First-principles data

NbCrS5 in P21/m
functional: HISS
net moment: 0.43 μB/atom